Simulation summary

glassy InGaZnO₄, O atom (neighbours Zn at 1.91 Å (which has 4 O), In at 2.09 Å (5 O), In at 2.18 Å (6 O), In at 2.27 Å (6 O)), defect-free, melt-quenched sample 4, broadened by 1 eV, energy scale aligned to the experimental peak of ZnO by r2SCAN with half a core hole (remark: not checked against measurements; a learned potential made the glass) -> peak cross-section of the O K-edge absorption (1st of 3 peaks) 1.36 Mb, peak cross-section of the O K-edge absorption (2nd of 3 peaks) 1.03 Mb, peak cross-section of the O K-edge absorption (3rd of 3 peaks) 0.82 Mb
amorphous In-Ga-Zn-O (In:Ga:Zn = 4:1:1), O atom (neighbours In at 2.03 Å (which has 4 O), In at 2.14 Å (4 O), In at 2.17 Å (6 O); 2.0 Å from the defect) at an O vacancy (charge +2; the missing O was bonded to 4 In; nearest metals In at 2.2 Å, In at 2.2 Å, In at 2.7 Å, In at 3.4 Å and In at 3.7 Å), 1 eV smearing, energy calibration from the experimental ZnO peak position by LAK with a full core hole on r2SCAN geometries (remark: not checked against measurements; a learned potential made the glass; includes a lasting rearrangement of the glass) -> peak cross-section of the O K-edge absorption (1st of 2 peaks) 1.14 Mb, peak cross-section of the O K-edge absorption (2nd of 2 peaks) 0.60 Mb
amorphous In-Ga-Zn-O (In:Ga:Zn = 5:1:3), O atom (neighbours Zn at 1.96 Å (which has 4 O), In at 2.18 Å (6 O), In at 2.19 Å (6 O), In at 2.20 Å (6 O)), defect-free, melt-quenched sample 1, broadened by 1 eV, energy scale aligned to the experimental peak of ZnO by r2SCAN with a full core hole (remark: not checked against measurements; a learned potential made the glass) -> peak cross-section of the O K-edge absorption (1st of 4 peaks) 0.76 Mb, peak cross-section of the O K-edge absorption (2nd of 4 peaks) 0.81 Mb, peak cross-section of the O K-edge absorption (3rd of 4 peaks) 0.80 Mb, peak cross-section of the O K-edge absorption (4th of 4 peaks) 0.69 Mb
amorphous indium zinc oxide with an atomic In:Zn ratio of 1:3, O atom (neighbours In at 2.08 Å (which has 5 O), Zn at 2.12 Å (5 O), Zn at 2.15 Å (4 O), In at 2.21 Å (5 O); 2.87 Å from the defect) at an O vacancy (charge +2; the missing O was bonded to 2 In and 2 Zn; nearest metals In at 1.6 Å, Zn at 2.8 Å, In at 2.8 Å, Zn at 3.2 Å and Zn at 3.2 Å), 1 eV smearing, energy calibration from the experimental ZnO peak position by r2SCAN with a full core hole (remark: not checked against measurements; a learned potential made the glass; includes a lasting rearrangement of the glass) -> peak cross-section of the O K-edge absorption (1st of 3 peaks) 0.83 Mb, peak cross-section of the O K-edge absorption (2nd of 3 peaks) 0.87 Mb, peak cross-section of the O K-edge absorption (3rd of 3 peaks) 0.78 Mb
amorphous In-Ga-Zn oxide (In:Ga:Zn = 5:1:6), O atom (neighbours Zn at 1.91 Å (which has 4 O), In at 2.15 Å (5 O), In at 2.35 Å (6 O), In at 2.43 Å (6 O); 2.79 Å from the defect) at an O vacancy (charge +2; the missing O was bonded to 2 In and 2 Zn; nearest metals Zn at 1.9 Å, In at 2.2 Å, In at 2.3 Å, Zn at 2.6 Å and Ga at 3.2 Å), 1 eV broadening, energy scale calibrated to ZnO's measured peak by LAK with a full core hole on r2SCAN geometries (remark: not checked against measurements; a learned potential made the glass) -> peak cross-section of the O K-edge absorption (1st of 3 peaks) 1.05 Mb, peak cross-section of the O K-edge absorption (2nd of 3 peaks) 0.68 Mb, peak cross-section of the O K-edge absorption (3rd of 3 peaks) 0.42 Mb
amorphous indium zinc oxide with an atomic In:Zn ratio of 1:1, O atom (neighbours Zn at 1.93 Å (which has 4 O), Zn at 1.96 Å (4 O), Zn at 2.01 Å (4 O), In at 2.22 Å (6 O)), defect-free, melt-quenched sample 3, broadened by 1 eV, energy scale aligned to the experimental peak of ZnO by LAK with a full core hole on r2SCAN geometries (remark: not checked against measurements; a learned potential made the glass) -> peak cross-section of the O K-edge absorption (1st of 2 peaks) 0.88 Mb, peak cross-section of the O K-edge absorption (2nd of 2 peaks) 0.99 Mb
amorphous Ga2O3, O atom (of a hydroxyl; neighbours Ga at 1.95 Å (which has 5 O), Ga at 1.96 Å (5 O); H at 0.975 Å; 0.98 Å from the defect) at interstitial H (charge +1; as a hydroxyl; nearest metals Ga at 2.3 Å, Ga at 2.4 Å, Ga at 2.5 Å, Ga at 2.7 Å and Ga at 3.1 Å), 1 eV broadening, energy scale calibrated to ZnO's measured peak by LAK with a full core hole on r2SCAN geometries (remark: not checked against measurements; a learned potential made the glass) -> peak cross-section of the O K-edge absorption (1st of 2 peaks) 1.24 Mb, peak cross-section of the O K-edge absorption (2nd of 2 peaks) 1.40 Mb
amorphous In-Ga-Zn-O (In:Ga:Zn = 1:3:6), O atom (neighbours Zn at 1.88 Å (which has 4 O), Zn at 2.00 Å (5 O), Zn at 2.05 Å (4 O), In at 2.16 Å (6 O)), quench 4, defect-free, rearranged to lower energy, 1 eV broadening, energies calibrated to expt. ZnO peak by r2SCAN with a full core hole (remark: not checked against measurements; a learned potential made the glass) -> peak cross-section of the O K-edge absorption (1st of 4 peaks) 0.99 Mb, peak cross-section of the O K-edge absorption (2nd of 4 peaks) 0.92 Mb, peak cross-section of the O K-edge absorption (3rd of 4 peaks) 0.51 Mb, peak cross-section of the O K-edge absorption (4th of 4 peaks) 0.44 Mb
amorphous In-Ga-Zn-O (In:Ga:Zn = 10:1:1), O atom (neighbours In at 2.04 Å (which has 5 O), In at 2.08 Å (6 O), In at 2.09 Å (5 O)), defect-free, melt-quenched sample 4, broadened by 1 eV, energy scale aligned to the experimental peak of ZnO by r2SCAN with a full core hole (remark: not checked against measurements; a learned potential made the glass) -> peak cross-section of the O K-edge absorption (1st of 5 peaks) 0.91 Mb, peak cross-section of the O K-edge absorption (2nd of 5 peaks) 0.59 Mb, peak cross-section of the O K-edge absorption (3rd of 5 peaks) 0.71 Mb, peak cross-section of the O K-edge absorption (4th of 5 peaks) 0.68 Mb, peak cross-section of the O K-edge absorption (5th of 5 peaks) 0.44 Mb